Computed values

DFT (PBEsol) gives CuMg3CaSe5 (Imm2, orthorhombic) (remark: doubtful: the cell and its end members may not have kept one structure) an enthalpy of mixing ΔH_mix from the Immm end members Mg4CuSe5 and Ca4CuSe5 of 14.16 meV/atom.